HSE run on 4H-SiC, P_Si–V_C complex, most stable configuration of each charge state (remark: not checked against measurements) finished: V_rel (q = -1, E_F = VBM) = -2.3 Å^3, relaxation volume in charge state -1 with the Fermi level at the conduction band minimum = -2.7 Å^3, ∂E^f/∂ε_biax, (001) plane, tensile ε > 0, q = -1, E_F = VBM = 144 meV/%, strain derivative of the defect formation energy for uniaxial stress along [100] (tensile strain positive), charge state -1, E_F at the VBM, minimum over defect orientations = -73 meV/%, formation energy change per unit tensile strain under [100] uniaxial stress, highest value over orientations, q = -1, E_F at the valence band maximum = 180 meV/%
HSE run on gallium nitride GaN, V_Ga, most stable configuration of each charge state (remark: the spin is unsure; not checked against measurements) finished: defect relaxation volume for q = 0 = 3.1 Å^3, dE_f/dε for biaxial strain in the (001) plane, tension positive, q = 0 = -58 meV/%, dE_f/dε (uniaxial stress ∥ [100], tensile ε > 0, q = 0) = -20 meV/%
DD-r²SCAN run on diamond cubic Si (Fd-3m), As on Si's site next to As on Si's site, in its lowest form at each charge (remark: the pair may not be bound) finished: V_rel (q = +2, E_F = VBM) = 5.6 Å^3, relaxation volume in charge state +2 with the Fermi level at the conduction band minimum = 0.1 Å^3, ∂E^f/∂ε_biax, (001) plane, tensile ε > 0, q = +2, E_F = VBM = -43 meV/%, ∂E_form/∂ε for [110] uniaxial loading with free lateral relaxation, tensile strain positive, charge +2, Fermi energy at the VBM = -20 meV/%
HSE run on α-Al2O3, Cl_O–H_i complex, most stable configuration of each charge state (remark: not checked against measurements) finished: V_rel (q = +2, E_F = VBM) = 16.7 Å^3, relaxation volume in charge state +2 with the Fermi level at the conduction band minimum = 33.1 Å^3, ∂E^f/∂ε_biax, (001) plane, tensile ε > 0, q = +2, E_F = VBM = -168 meV/%, strain derivative of the defect formation energy for uniaxial stress along [100] (tensile strain positive), charge state +2, E_F at the VBM, minimum over defect orientations = -99 meV/%, formation energy change per unit tensile strain under [100] uniaxial stress, highest value over orientations, q = +2, E_F at the valence band maximum = -37 meV/%
GGA-PBEsol run on monoclinic HfO2 (P2_1/c, monoclinic), Ca_i, in the lowest-energy configuration along its migration path (remark: a rival form or path lies close; not checked against measurements) finished: V_rel (q = +2, E_F = VBM) = 13.8 Å^3, relaxation volume in charge state +2 with the Fermi level at the conduction band minimum = 16.8 Å^3
HSE run on aluminum nitride AlN, V_Al, most stable configuration of each charge state (remark: not checked against measurements) finished: V_rel (q = -3, E_F = VBM) = 7.1 Å^3, relaxation volume in charge state -3 with the Fermi level at the conduction band minimum = -13.9 Å^3, ∂E^f/∂ε_biax, (001) plane, tensile ε > 0, q = -3, E_F = VBM = -529 meV/%, ∂E_form/∂ε for [100] uniaxial loading with free lateral relaxation, tensile strain positive, charge -3, Fermi energy at the VBM = -188 meV/%
r²SCAN run on wurtzite BeO (P6_3mc, hexagonal), C_O–V_O complex, in the lowest-energy configuration along its migration path (remark: a rival form or path lies close; not checked against measurements) finished: defect relaxation volume for q = 0 = 9.6 Å^3
HSE run on diamond (C), Se_C, most stable configuration of each charge state finished: defect relaxation volume for q = 0 = 12.8 Å^3, dE_f/dε for biaxial strain in the (001) plane, tension positive, q = 0 = -663 meV/%, dE_f/dε for uniaxial stress ∥ [110] (ε > 0 in tension, q = 0, min. over orientations) = -446 meV/%, maximum ∂E_form/∂ε over orientations, uniaxial tension along [110] with lateral relaxation, charge state 0 = -210 meV/%
GGA-PBEsol run on sinoite (Si2N2O), Ru_i, in the lowest-energy configuration along its migration path (remark: a rival form or path lies close; not checked against measurements) finished: V_rel (q = +1, E_F = VBM) = -3.3 Å^3, relaxation volume in charge state +1 with the Fermi level at the conduction band minimum = 7.1 Å^3
HSE run on c-BN, C_N–V_B complex, most stable configuration of each charge state (remark: not checked against measurements) finished: defect relaxation volume for q = 0 = 2.5 Å^3, dE_f/dε for biaxial strain in the (001) plane, tension positive, q = 0 = -97 meV/%, dE_f/dε for uniaxial stress ∥ [110] (ε > 0 in tension, q = 0, min. over orientations) = -79 meV/%, maximum ∂E_form/∂ε over orientations, uniaxial tension along [110] with lateral relaxation, charge state 0 = -19 meV/%